Relaxed structures from a DFT study of interstitial H near the interface of Al2O3 on Al0.25Ga0.75N(0001)

They can include metastable forms and reference structures, such as a clean host or a free molecule. Learned potentials proposed many of the starting structures, and made any amorphous part.

A periodic cell (Al71Ga56H5N75O79, charge -1), relaxed in r2SCAN:
286
Lattice="11.4785 0 0 -0.4415 11.47 0 -0.3357 -0.4538 23.5157" pbc="T T T"
N 3.54 0.896 0.032
N 8.81 2.417 0.077
N 2.513 3.999 0.126
N 10.953 4.81 0.126
N 7.838 5.462 0.07
N 0.796 10.101 0.073
N 6.505 0.024 0.203
N 0.388 1.676 0.209
N 4.702 6.298 0.208
N 6.919 8.557 0.189
N 1.723 7.08 0.289
N 10.031 7.85 0.337
N 3.922 9.307 0.266
N 9.073 10.956 0.357
Al 5.33 1.476 0.734
Ga 2.217 2.165 0.73
Ga 10.499 3.002 0.733
Ga 7.336 3.622 0.691
Ga 4.311 4.467 0.746
Ga 1.215 5.254 0.817
Ga 9.551 5.994 0.814
Ga 6.546 6.731 0.782
Ga 2.574 10.642 0.766
Ga 10.926 11.347 0.814
Al 8.15 0.809 0.88
Al 3.472 7.566 0.856
Ga 0.346 8.36 0.857
Ga 8.651 9.115 0.903
Al 5.652 9.791 0.855
H 6.908 1.948 1.365
N 5.129 1.369 2.721
N 2.142 2.163 2.712
N 10.506 2.964 2.701
N 7.402 3.763 2.727
N 4.315 4.477 2.718
N 6.515 6.797 2.744
N 3.389 7.548 2.745
N 5.651 9.884 2.749
N 2.54 10.658 2.733
N 8.246 0.654 2.794
N 1.235 5.297 2.771
N 9.61 6.014 2.772
N 0.389 8.301 2.802
N 8.718 9.082 2.825
N 10.944 11.364 2.762
Al 6.493 0.182 3.345
Al 3.423 0.921 3.349
Ga 8.716 2.466 3.344
Ga 5.644 3.173 3.314
Ga 2.548 3.965 3.34
Ga 4.749 6.269 3.348
Ga 3.862 9.359 3.348
Ga 0.352 1.695 3.35
Ga 10.939 4.736 3.377
Ga 7.83 5.512 3.373
Al 1.675 7.038 3.38
Ga 10.063 7.803 3.38
Ga 6.943 8.577 3.405
Ga 0.8 10.11 3.397
Ga 9.156 10.885 3.393
N 6.513 0.169 5.255
N 3.389 0.887 5.274
N 0.305 1.717 5.319
N 8.779 2.47 5.32
N 5.639 3.208 5.288
N 2.54 3.97 5.302
N 10.922 4.699 5.346
N 7.809 5.547 5.334
N 4.791 6.306 5.315
N 1.659 7.029 5.282
N 10.031 7.832 5.34
N 3.833 9.38 5.307
N 6.983 8.557 5.365
N 0.82 10.118 5.351
N 9.171 10.828 5.36
Ga 8.281 0.673 5.919
Ga 5.166 1.423 5.898
Ga 2.088 2.185 5.946
Al 10.496 2.951 5.947
Ga 7.411 3.728 5.912
Ga 4.316 4.498 5.889
Ga 1.217 5.246 5.947
Ga 9.604 6.021 5.923
Al 6.524 6.802 5.914
Ga 3.425 7.573 5.914
Ga 0.341 8.321 5.938
Al 8.73 9.079 5.932
Ga 5.627 9.861 5.917
Al 2.544 10.623 5.93
Ga 11.384 -0.088 5.961
N 4.266 4.49 7.837
N 6.528 6.803 7.806
N 8.75 9.089 7.834
N 2.564 10.599 7.835
N -0.06 -0.056 7.926
N 8.282 0.7 7.889
N 5.155 1.44 7.858
N 2.053 2.223 7.931
N 10.495 2.898 7.865
N 7.436 3.694 7.876
N 1.249 5.219 7.931
N 9.617 6.006 7.871
N 3.429 7.617 7.874
N 0.344 8.309 7.892
N 5.58 9.869 7.871
Ga 5.626 3.23 8.438
Ga 4.754 6.292 8.416
Ga 6.959 8.613 8.443
Ga 6.499 0.188 8.5
Ga 3.392 0.916 8.511
Al 0.327 1.683 8.544
Al 8.745 2.442 8.463
Al 2.57 3.963 8.48
Ga 10.904 4.712 8.506
Ga 7.837 5.517 8.467
Ga 1.676 7.046 8.506
Ga 10.055 7.787 8.509
Al 3.853 9.372 8.475
Ga 0.804 10.089 8.538
Ga 9.191 10.879 8.498
N 4.765 6.273 10.338
N 8.774 2.461 10.352
N 5.601 3.266 10.38
N 2.652 3.975 10.393
N 7.81 5.53 10.421
N 6.935 8.693 10.38
N 3.853 9.41 10.374
N 9.212 10.878 10.449
N 6.457 0.201 10.467
N 3.364 0.885 10.486
N 0.3 1.677 10.498
N 10.874 4.69 10.482
N 1.691 7.024 10.485
N 10.06 7.753 10.459
N 0.849 10.04 10.507
Ga 7.402 3.709 10.919
Ga 1.233 5.195 10.89
Ga 5.12 1.51 11.032
Al 10.455 2.924 11.049
Al 4.381 4.557 10.989
Ga 6.502 6.859 10.96
Ga 3.493 7.593 10.976
Ga 8.745 9.102 11.002
Al 5.593 9.904 10.992
Ga 8.277 0.678 11.065
Ga 2.082 2.225 11.069
Ga 0.338 8.252 11.147
Al 2.551 10.595 11.117
Ga -0.064 -0.189 11.186
Ga 9.538 6.002 11.176
H 8.309 0.681 12.6
O 1.165 4.987 12.72
O 6.6 7.333 12.728
O 5.341 9.903 12.734
O 7.332 3.36 12.755
O 4.739 4.759 12.752
O 3.876 7.476 12.779
O 9.067 8.954 12.825
O 4.729 2.023 12.854
O 10.403 2.97 12.875
O 2.592 10.783 12.915
O 1.869 2.423 12.99
O 9.004 6.098 13.01
O -0.246 10.72 12.99
O 0.234 7.87 13.051
Al 5.688 3.384 13.634
Al 8.16 7.637 13.56
Al 0.51 3.564 13.673
Al 5.326 8.286 13.7
Al 8.756 2.845 13.752
Al 3.99 6.029 13.803
Al 0.835 6.367 13.786
Al 4.171 10.73 13.837
Al 3.313 2.17 13.995
Al 10.574 9.185 13.953
Al 1.138 11.158 14.189
O 8.681 1.273 14.622
O -0.365 5.335 14.59
O 2.407 6.168 14.649
O 5.537 0.402 14.823
Al 9.334 5.694 14.803
O 6.967 8.555 14.754
O 4.145 3.538 14.852
O 5.104 6.768 14.918
O 4.248 9.3 14.868
O 3.088 0.696 15.006
O 9.607 7.596 14.983
O 0.431 0.805 15.05
O 6.684 2.909 15.092
O 9.024 3.943 15.057
O 0.749 9.651 15.121
O 9.472 10.19 15.118
Al 10.163 0.444 15.257
Al 7.039 1.083 15.445
O 0.872 3.351 15.401
O 7.521 5.843 15.521
Al 8.001 9.54 15.849
Al 6.512 7.228 16.015
Al 7.492 4.134 16.192
Al -0.111 4.739 16.332
Al 4.503 0.76 16.372
Al 2.357 6.358 16.419
O 7.259 11.005 16.412
Al 0.554 1.925 16.555
Al 4.347 3.865 16.601
Al 4.033 9.032 16.561
O 2.516 8.106 16.723
O 10.305 1.28 16.776
O 9.747 5.691 16.807
Al 0.993 9.118 16.775
O 0.734 6.157 16.855
Al 9.655 7.473 16.91
O 6.148 1.338 17.047
O 7.987 8.158 16.974
O 3.812 2.273 17.153
O 5.929 4.425 17.241
O 5.313 7.948 17.22
O 3.261 5.121 17.282
O 10.807 8.787 17.291
O 3.955 10.66 17.296
O -0.209 3.407 17.542
O 8.491 3.703 17.665
Al 7.159 0.285 17.942
O 1.496 1.31 17.982
Al 9.61 2.385 17.95
O 1.565 9.806 18.362
O 8.487 1.108 18.643
Al 9.079 5.251 18.556
Al 3.287 2.247 18.854
O 9.725 7.13 18.85
Al 5.061 7.586 18.945
Al 10.274 9.21 18.971
Al 1.525 -0.081 19.103
Al 5.889 4.564 19.08
O 5.9 10.699 19.097
O 2.096 3.6 19.192
Al 2.916 5.226 19.246
O 3.734 8.731 19.249
O 8.673 10.016 19.166
Al 4.08 10.568 19.225
O -0.632 10.921 19.183
Al 0.271 3.375 19.335
O 4.631 5.928 19.289
O 3.399 0.519 19.449
O 1.679 6.57 19.351
O 10.553 2.066 19.479
O 4.783 3.206 19.537
O 10.655 4.864 19.462
Al 1.938 8.373 19.533
Al 9.845 0.385 19.556
O 7.535 5.143 19.559
Al -0.188 6.583 19.694
Al 7.114 9.592 19.722
O 6.494 8.002 19.801
O 0.11 8.434 19.954
O 1.583 -0.342 21.024
O 6.734 2.053 21.185
O 0.536 3.546 21.213
O 3.035 5.039 21.174
O 3.967 10.522 21.184
O 9.281 0.514 21.264
O 2.037 8.588 21.349
O 3.354 2.196 21.377
Al 5.224 2.874 21.435
O 8.952 3.799 21.438
O 5.793 4.722 21.378
Al 7.592 5.048 21.523
O 10.81 6.298 21.455
O 7.243 9.657 21.487
Al 3.179 0.378 21.582
O 8.02 6.843 21.603
O 4.809 7.566 21.59
O 10.008 9.212 21.629
Al 0.461 9.528 21.642
Al 8.36 2.06 21.735
Al 10.593 4.481 21.739
Al 2.225 3.554 21.763
Al 6.619 7.982 21.762
Al 4.457 5.819 21.859
Al 3.655 8.921 21.922
Al 9.621 7.471 22.028
Al 8.725 10.413 22.06
H 0.042 1.193 22.703
H 5.738 10.958 22.701
H 1.354 6.647 22.784
N 5.188 2.782 23.443

A periodic cell (Al71Ga56H5N75O79, charge -1), relaxed in r2SCAN:
286
Lattice="11.4785 0 0 -0.4415 11.47 0 -0.3357 -0.4538 23.5157" pbc="T T T"
N 5.57 3.122 0.051
N 2.53 4.009 0.125
N 10.951 4.806 0.127
N 7.833 5.499 0.079
N 0.831 10.098 0.077
N 6.67 0.205 0.202
N 0.346 1.693 0.215
N 8.746 2.424 0.163
N 4.713 6.263 0.215
N 6.88 8.632 0.204
N 3.917 9.234 0.194
N 1.719 7.072 0.291
N 10.033 7.855 0.34
N 9.15 10.925 0.345
Al 5.165 1.301 0.749
Ga 2.177 2.184 0.71
Ga 7.332 3.708 0.694
Ga 10.482 3.021 0.765
Ga 4.338 4.428 0.774
Ga 1.222 5.256 0.816
Ga 9.563 6.009 0.817
Ga 6.529 6.793 0.788
Al 3.48 7.548 0.842
Ga 2.677 10.648 0.784
Ga 10.99 11.333 0.818
Al 8.326 0.735 0.878
Ga 0.36 8.372 0.858
Ga 8.636 9.107 0.905
Al 5.56 9.966 0.868
H 4.365 11.158 1.389
N 5.192 1.445 2.738
N 2.16 2.17 2.701
N 10.521 2.975 2.721
N 7.406 3.736 2.699
N 4.318 4.5 2.739
N 6.527 6.799 2.749
N 3.398 7.563 2.739
N 8.244 0.689 2.764
N 1.243 5.305 2.772
N 9.615 6.017 2.775
N 0.392 8.306 2.805
N 8.73 9.093 2.827
N 5.69 9.88 2.79
N 2.523 10.665 2.769
N 10.948 11.376 2.767
Al 3.457 0.934 3.344
Ga 5.647 3.213 3.34
Ga 2.555 3.974 3.344
Ga 3.877 9.379 3.346
Al 6.5 0.191 3.351
Ga 0.375 1.7 3.356
Ga 8.735 2.479 3.358
Ga 10.953 4.751 3.387
Ga 7.835 5.506 3.36
Ga 4.753 6.292 3.352
Al 1.686 7.05 3.378
Ga 10.071 7.811 3.382
Ga 6.958 8.579 3.413
Ga 0.801 10.114 3.412
Ga 9.162 10.896 3.393
N 6.528 0.184 5.261
N 3.408 0.902 5.271
N 0.318 1.725 5.323
N 8.788 2.48 5.325
N 5.653 3.23 5.309
N 2.548 3.979 5.306
N 7.817 5.548 5.323
N 4.799 6.32 5.32
N 1.669 7.038 5.283
N 10.039 7.84 5.342
N 3.844 9.389 5.312
N 10.932 4.709 5.353
N 6.999 8.559 5.377
N 0.823 10.126 5.366
N 9.174 10.841 5.356
Ga 8.29 0.683 5.931
Ga 5.181 1.438 5.903
Ga 2.103 2.194 5.949
Ga 7.423 3.739 5.927
Ga 4.323 4.515 5.898
Ga 9.61 6.03 5.923
Al 6.535 6.808 5.915
Ga 3.434 7.586 5.917
Ga 0.349 8.327 5.942
Al 8.739 9.087 5.935
Ga 5.639 9.868 5.914
Al 2.554 10.634 5.926
Ga 11.391 -0.079 5.965
Al 10.509 2.96 5.951
Ga 1.228 5.257 5.952
N 4.273 4.499 7.844
N 6.538 6.807 7.808
N 8.76 9.099 7.837
N 2.572 10.609 7.834
N -0.054 -0.048 7.93
N 8.291 0.708 7.896
N 5.165 1.448 7.863
N 2.062 2.23 7.934
N 10.503 2.906 7.867
N 7.447 3.702 7.885
N 1.256 5.227 7.935
N 9.622 6.014 7.871
N 3.437 7.625 7.878
N 0.352 8.315 7.896
N 5.59 9.877 7.872
Ga 5.633 3.238 8.442
Ga 4.762 6.301 8.419
Ga 6.967 8.62 8.443
Ga 6.506 0.194 8.504
Ga 3.401 0.923 8.513
Al 0.336 1.69 8.546
Al 8.755 2.45 8.47
Al 2.577 3.971 8.484
Ga 10.912 4.721 8.507
Ga 7.846 5.525 8.474
Ga 1.685 7.054 8.51
Ga 10.062 7.794 8.511
Al 3.861 9.381 8.474
Ga 0.813 10.097 8.537
Ga 9.199 10.886 8.505
N 4.771 6.28 10.342
N 8.781 2.467 10.356
N 5.606 3.272 10.383
N 2.658 3.98 10.396
N 7.816 5.536 10.425
N 6.941 8.698 10.382
N 3.859 9.416 10.375
N 6.464 0.206 10.472
N 3.37 0.89 10.489
N 0.306 1.683 10.5
N 10.88 4.696 10.484
N 1.698 7.03 10.488
N 10.065 7.759 10.461
N 0.855 10.046 10.507
N 9.217 10.883 10.454
Ga 7.408 3.715 10.922
Ga 1.239 5.201 10.891
Ga 5.126 1.515 11.034
Al 4.387 4.563 10.99
Ga 6.507 6.865 10.963
Ga 3.499 7.6 10.978
Ga 8.75 9.106 11.006
Al 5.599 9.909 10.996
Ga 8.283 0.684 11.069
Ga 2.088 2.23 11.07
Al 10.462 2.93 11.05
Ga 0.343 8.257 11.148
Al 2.556 10.6 11.118
Ga -0.057 -0.184 11.187
Ga 9.544 6.008 11.179
H 8.316 0.689 12.602
O 1.171 4.989 12.72
O 6.603 7.337 12.732
O 5.342 9.905 12.738
O 7.335 3.361 12.756
O 4.743 4.762 12.754
O 3.879 7.481 12.782
O 9.069 8.955 12.828
O 4.733 2.022 12.856
O 10.407 2.971 12.875
O 2.594 10.783 12.916
O 1.871 2.424 12.992
O 9.005 6.099 13.011
O -0.245 10.722 12.99
O 0.236 7.871 13.051
Al 5.689 3.385 13.634
Al 8.162 7.638 13.564
Al 8.759 2.841 13.75
Al 0.512 3.568 13.673
Al 5.328 8.288 13.704
Al 3.992 6.032 13.803
Al 0.838 6.369 13.787
Al 4.171 10.729 13.842
Al 3.316 2.167 13.996
Al 10.575 9.187 13.953
Al 1.138 11.158 14.189
O 8.68 1.271 14.622
O -0.363 5.331 14.585
O 2.409 6.169 14.649
O 5.539 0.4 14.829
O 4.144 3.538 14.85
Al 9.335 5.691 14.801
O 6.967 8.557 14.759
O 5.105 6.769 14.921
O 4.249 9.3 14.876
O 3.09 0.694 15.007
O 9.604 7.593 14.984
O 0.431 0.802 15.052
O 6.682 2.907 15.092
O 9.023 3.94 15.055
O 0.745 9.648 15.117
O 9.472 10.19 15.12
Al 10.161 0.444 15.259
Al 7.04 1.082 15.448
O 0.871 3.351 15.402
O 7.522 5.844 15.521
Al 8.002 9.54 15.852
Al 6.511 7.228 16.019
Al 7.496 4.134 16.187
Al -0.11 4.739 16.33
Al 4.505 0.758 16.375
Al 2.358 6.356 16.419
O 7.264 11.007 16.419
Al 0.553 1.926 16.553
Al 4.347 3.865 16.596
Al 4.033 9.029 16.571
O 2.514 8.104 16.725
O 10.3 1.293 16.772
O 9.749 5.68 16.8
O 0.732 6.161 16.846
Al 0.985 9.11 16.768
Al 9.649 7.462 16.911
O 6.151 1.338 17.05
O 7.986 8.158 16.977
O 3.816 2.272 17.153
O 5.931 4.423 17.231
O 5.312 7.94 17.228
O 3.261 5.119 17.283
O 10.798 8.779 17.287
O 3.955 10.66 17.305
O -0.203 3.412 17.548
O 8.487 3.704 17.67
Al 7.161 0.288 17.948
O 1.495 1.308 17.971
Al 9.612 2.389 17.956
O 1.56 9.807 18.348
Al 9.077 5.249 18.562
O 8.487 1.113 18.655
O 9.709 7.099 18.843
Al 3.315 2.253 18.859
Al 5.067 7.575 18.958
Al 10.273 9.223 18.962
Al 1.514 -0.081 19.085
Al 5.897 4.543 19.063
O 5.899 10.705 19.103
O 2.111 3.593 19.201
Al 2.921 5.227 19.248
O 3.731 8.721 19.248
O 8.673 10.022 19.185
Al 4.079 10.563 19.232
O -0.643 10.931 19.157
Al 0.282 3.369 19.337
O 4.648 5.907 19.289
O 1.675 6.558 19.341
O 3.396 0.526 19.46
O 10.559 2.067 19.483
O 4.817 3.181 19.531
O 10.647 4.846 19.482
Al 1.925 8.365 19.51
Al 9.844 0.396 19.57
O 7.53 5.126 19.581
Al -0.197 6.577 19.691
Al 7.112 9.597 19.729
O 6.499 8.009 19.803
O 0.098 8.419 19.922
O 1.564 -0.349 20.99
O 6.731 1.998 21.215
O 0.546 3.539 21.218
O 3.037 5.048 21.171
O 3.953 10.51 21.177
O 9.297 0.526 21.296
O 2.022 8.577 21.318
O 3.397 2.22 21.383
O 5.789 4.667 21.428
Al 3.155 0.382 21.538
Al 5.236 2.833 21.464
O 8.937 3.776 21.476
Al 7.584 5.051 21.532
O 10.801 6.291 21.455
O 7.258 9.668 21.492
O 8.008 6.849 21.618
O 4.822 7.534 21.564
O 10.029 9.199 21.618
Al 10.591 4.471 21.733
Al 0.478 9.527 21.653
Al 8.342 2.044 21.786
Al 2.238 3.563 21.763
Al 6.612 8.002 21.786
Al 4.466 5.8 21.87
Al 3.648 8.886 21.883
Al 9.621 7.466 22.03
Al 8.757 10.397 22.047
H 6.415 -0.231 22.7
H 0.003 1.211 22.709
H 1.354 6.646 22.786
N 3.089 0.474 23.456

A periodic cell (Al71Ga56H5N75O79, net moment 1 μB), relaxed in r2SCAN:
286
Lattice="11.4785 0 0 -0.4415 11.47 0 -0.3357 -0.4538 23.5157" pbc="T T T"
N 3.494 0.878 0.007
N 2.523 3.995 0.112
N 10.94 4.787 0.101
N 7.846 5.502 0.056
N 0.796 10.087 0.051
N 0.368 1.675 0.193
N 8.731 2.385 0.15
N 4.704 6.298 0.198
N 6.921 8.579 0.181
N 3.951 9.329 0.247
N 6.542 0.133 0.324
N 1.733 7.077 0.27
N 10.038 7.847 0.314
N 9.113 10.92 0.33
N 5.605 3.155 0.445
Ga 2.184 2.17 0.743
Ga 7.482 3.752 0.742
Al 5.151 1.333 0.785
Ga 10.495 2.994 0.754
Ga 4.238 4.542 0.816
Ga 1.202 5.255 0.805
Ga 9.581 6.012 0.813
Ga 6.54 6.76 0.796
Al 3.476 7.584 0.848
Ga 2.551 10.609 0.761
Ga 10.957 11.335 0.813
Al 8.284 0.708 0.9
Ga 0.35 8.35 0.851
Ga 8.666 9.089 0.906
Al 5.67 9.808 0.873
H 5.638 3.149 1.462
N 5.167 1.363 2.725
N 2.158 2.162 2.71
N 10.516 2.961 2.705
N 7.408 3.722 2.737
N 6.519 6.788 2.745
N 3.394 7.555 2.733
N 2.547 10.663 2.721
N 8.235 0.677 2.772
N 4.308 4.49 2.77
N 1.235 5.298 2.755
N 9.609 6.01 2.764
N 0.391 8.3 2.79
N 8.722 9.085 2.819
N 5.66 9.88 2.755
N 10.946 11.366 2.753
Al 6.507 0.163 3.374
Al 3.434 0.917 3.368
Ga 0.365 1.69 3.366
Ga 8.746 2.462 3.386
Ga 5.638 3.187 3.435
Ga 2.535 3.97 3.373
Ga 10.945 4.74 3.39
Ga 7.836 5.505 3.39
Ga 4.748 6.288 3.383
Al 1.679 7.039 3.38
Ga 10.069 7.803 3.393
Ga 6.954 8.57 3.421
Ga 3.865 9.359 3.36
Ga 0.804 10.107 3.404
Ga 9.164 10.883 3.406
N 6.526 0.167 5.266
N 3.403 0.887 5.276
N 0.314 1.715 5.323
N 8.789 2.466 5.338
N 5.647 3.206 5.346
N 2.542 3.969 5.318
N 10.927 4.698 5.349
N 7.813 5.541 5.336
N 4.798 6.313 5.332
N 1.665 7.028 5.277
N 10.036 7.833 5.341
N 3.84 9.382 5.309
N 0.827 10.119 5.349
N 6.992 8.553 5.368
N 9.174 10.829 5.356
Ga 8.291 0.669 5.948
Ga 5.175 1.406 5.935
Ga 4.311 4.51 5.922
Ga 9.612 6.022 5.937
Al 6.533 6.803 5.931
Ga 3.425 7.578 5.93
Ga 0.349 8.32 5.946
Al 8.737 9.079 5.944
Ga 5.634 9.855 5.933
Al 2.549 10.622 5.94
Ga 11.39 -0.09 5.972
Ga 2.096 2.184 5.965
Al 10.511 2.951 5.964
Ga 7.432 3.73 5.95
Ga 1.22 5.251 5.965
N 6.538 6.804 7.814
N 8.757 9.093 7.838
N 2.57 10.599 7.837
N -0.054 -0.056 7.93
N 8.29 0.699 7.903
N 5.165 1.436 7.878
N 2.062 2.222 7.941
N 10.505 2.898 7.873
N 7.449 3.695 7.896
N 4.273 4.492 7.856
N 1.256 5.221 7.939
N 9.625 6.008 7.877
N 3.433 7.62 7.88
N 0.352 8.31 7.894
N 5.588 9.868 7.879
Ga 4.761 6.299 8.425
Ga 6.51 0.183 8.518
Ga 3.398 0.913 8.523
Al 8.758 2.44 8.478
Ga 5.634 3.23 8.451
Al 2.575 3.965 8.492
Ga 10.914 4.714 8.516
Ga 7.847 5.522 8.482
Ga 1.681 7.048 8.518
Ga 10.063 7.79 8.516
Ga 6.968 8.613 8.454
Al 3.859 9.372 8.482
Ga 0.81 10.089 8.544
Ga 9.2 10.878 8.513
Al 0.335 1.682 8.553
N 4.771 6.279 10.342
N 8.787 2.459 10.362
N 5.613 3.265 10.387
N 2.661 3.975 10.402
N 7.819 5.535 10.429
N 6.943 8.692 10.389
N 3.86 9.409 10.378
N 6.47 0.197 10.48
N 3.375 0.882 10.493
N 0.309 1.676 10.502
N 10.883 4.692 10.49
N 1.697 7.025 10.494
N 10.067 7.759 10.464
N 0.853 10.042 10.51
N 9.219 10.879 10.46
Ga 7.417 3.712 10.916
Ga 1.242 5.196 10.894
Ga 5.133 1.506 11.029
Al 10.469 2.925 11.047
Al 4.392 4.561 10.982
Ga 6.506 6.859 10.964
Ga 3.497 7.593 10.982
Ga 8.752 9.103 11.007
Al 5.6 9.901 10.996
Ga 8.288 0.678 11.075
Ga 2.091 2.222 11.063
Ga 0.345 8.256 11.149
Al 2.556 10.591 11.112
Ga -0.056 -0.188 11.191
Ga 9.55 6.008 11.173
H 8.318 0.694 12.61
O 4.767 4.772 12.738
O 1.18 4.987 12.73
O 6.59 7.33 12.736
O 5.337 9.893 12.736
O 7.358 3.369 12.753
O 3.867 7.468 12.79
O 9.06 8.959 12.834
O 4.752 2.02 12.852
O 10.428 2.971 12.876
O 2.587 10.768 12.907
O 1.878 2.414 12.992
O 9.013 6.116 13.008
O -0.251 10.723 13.003
O 0.239 7.881 13.057
Al 5.707 3.395 13.603
Al 8.146 7.642 13.555
Al 8.786 2.849 13.735
Al 0.536 3.554 13.66
Al 5.313 8.282 13.696
Al 3.993 6.015 13.805
Al 0.85 6.379 13.778
Al 4.165 10.727 13.824
Al 10.569 9.181 13.95
Al 3.333 2.166 13.972
Al 1.145 11.149 14.178
O 8.701 1.29 14.63
O -0.35 5.374 14.609
O 2.409 6.171 14.666
O 5.566 0.385 14.805
O 4.136 3.572 14.803
Al 9.353 5.717 14.775
O 6.961 8.563 14.758
O 5.099 6.763 14.928
O 4.233 9.301 14.866
O 3.116 0.678 14.974
O 9.047 3.958 15.041
O 9.62 7.612 14.992
O 0.444 0.802 15.062
O 6.683 2.916 15.079
O 0.761 9.657 15.134
O 9.477 10.19 15.127
Al 10.171 0.439 15.254
Al 7.053 1.095 15.426
O 0.857 3.358 15.402
O 7.55 5.871 15.483
Al 7.999 9.544 15.844
Al 6.512 7.231 16.001
Al 7.522 4.155 16.133
Al 4.527 0.741 16.317
Al -0.117 4.746 16.329
Al 2.35 6.354 16.428
O 7.271 11.018 16.411
Al 0.533 1.932 16.531
Al 4.353 3.88 16.535
Al 4.025 9.03 16.553
O 10.305 1.271 16.787
O 9.747 5.7 16.825
O 2.51 8.102 16.755
Al 0.992 9.13 16.783
O 0.746 6.124 16.917
Al 9.655 7.485 16.897
O 6.143 1.346 17.03
O 3.8 2.27 17.032
O 7.99 8.167 16.981
O 5.936 4.493 17.125
O 5.316 7.961 17.217
O 3.271 5.108 17.283
O 10.812 8.786 17.313
O 3.945 10.669 17.291
O -0.218 3.406 17.546
O 8.472 3.712 17.652
Al 7.157 0.296 17.924
Al 9.599 2.391 17.945
O 1.52 1.313 17.971
O 1.576 9.825 18.373
Al 9.073 5.263 18.544
Al 3.116 2.187 18.635
O 8.465 1.131 18.66
Al 5.899 4.632 18.907
O 9.723 7.131 18.873
Al 5.068 7.61 18.937
Al 10.259 9.198 18.99
Al 1.504 -0.092 19.124
O 5.891 10.726 19.09
O 2.09 3.579 19.179
Al 2.93 5.214 19.215
O 8.665 10.036 19.193
Al 4.072 10.588 19.202
O -0.644 10.922 19.2
O 4.794 3.25 19.327
Al 0.256 3.377 19.335
O 4.656 5.941 19.272
O 3.742 8.746 19.259
O 1.694 6.56 19.365
O 3.4 0.575 19.464
O 10.556 2.058 19.475
O 10.625 4.844 19.493
O 7.501 5.139 19.548
Al 1.949 8.366 19.524
Al 9.827 0.393 19.56
Al -0.179 6.577 19.691
Al 7.096 9.621 19.727
O 6.496 8.023 19.801
O 0.126 8.431 19.952
O 1.599 -0.323 21.02
Al 5.199 2.882 21.02
O 3.056 5.022 21.136
O 0.555 3.533 21.208
O 3.985 10.54 21.174
O 9.247 0.528 21.281
O 6.632 1.988 21.288
O 2.052 8.6 21.34
O 5.756 4.614 21.434
Al 3.213 0.397 21.549
O 3.523 2.251 21.461
O 8.901 3.75 21.451
Al 7.563 5.034 21.505
O 10.809 6.282 21.451
O 7.221 9.677 21.498
O 8.003 6.827 21.592
O 4.817 7.544 21.585
O 10.004 9.196 21.597
Al 0.473 9.523 21.625
Al 10.576 4.456 21.706
Al 8.29 2.029 21.774
Al 2.253 3.556 21.751
Al 4.46 5.799 21.849
Al 6.619 7.988 21.753
Al 3.675 8.926 21.898
Al 9.616 7.454 22.004
Al 8.735 10.395 22.03
H 0.032 1.199 22.686
H 6.225 -0.33 22.814
H 1.358 6.647 22.765
